[r²SCAN] BaO9TeW2 [P21], at 300 K: 50% thermal conductivity accumulation frequency at 100 nm grain size = 45 1/cm, 90% thermal conductivity accumulation frequency at 100 nm grain size = 309 1/cm
[r²SCAN] Th2N2S [P-3m1], at 300 K: 50% thermal conductivity accumulation frequency at 100 nm grain size = 83 1/cm, 90% thermal conductivity accumulation frequency at 100 nm grain size = 172 1/cm
[r²SCAN] ZrCuSiAs-type AsLaOZn, at 600 K: 50% thermal conductivity accumulation frequency at 100 nm grain size = 73 1/cm, 90% thermal conductivity accumulation frequency at 100 nm grain size = 351 1/cm
[r²SCAN] C2N4OY2 [C2/c], at 600 K: 50% thermal conductivity accumulation frequency at 100 nm grain size = 79 1/cm, 90% thermal conductivity accumulation frequency at 100 nm grain size = 237 1/cm
[r²SCAN] Cu8O7 [Cm], at 600 K: 50% thermal conductivity accumulation frequency at 100 nm grain size = 58 1/cm, 90% thermal conductivity accumulation frequency at 100 nm grain size = 169 1/cm
[r²SCAN] ZnInCrS4 [Imma], at 300 K: 50% thermal conductivity accumulation frequency at 100 nm grain size = 60 1/cm, 90% thermal conductivity accumulation frequency at 100 nm grain size = 197 1/cm
[r²SCAN] SnGeMoO6 [P42nm], at 600 K: 50% thermal conductivity accumulation frequency at 100 nm grain size = 105 1/cm, 90% thermal conductivity accumulation frequency at 100 nm grain size = 270 1/cm
[r²SCAN] melilite-type Ba2Ge2OS6Zn, at 300 K: 50% thermal conductivity accumulation frequency at 100 nm grain size = 39 1/cm, 90% thermal conductivity accumulation frequency at 100 nm grain size = 105 1/cm
[r2SCAN+U] FeAlO(PO4) [P21/c], at 600 K: 50% thermal conductivity accumulation frequency at 100 nm grain size = 69 1/cm, 90% thermal conductivity accumulation frequency at 100 nm grain size = 250 1/cm
[r²SCAN] Na4O6SbSc [C2], at 600 K: 50% thermal conductivity accumulation frequency at 100 nm grain size = 84 1/cm, 90% thermal conductivity accumulation frequency at 100 nm grain size = 280 1/cm
[r²SCAN] FGd4Na5O16Si4 [I-4], at 300 K: 50% thermal conductivity accumulation frequency at 100 nm grain size = 53 1/cm, 90% thermal conductivity accumulation frequency at 100 nm grain size = 255 1/cm
[r2SCAN+rVV10] HoNaSe2 [R-3m], at 300 K: 50% thermal conductivity accumulation frequency at 100 nm grain size = 71 1/cm, 90% thermal conductivity accumulation frequency at 100 nm grain size = 146 1/cm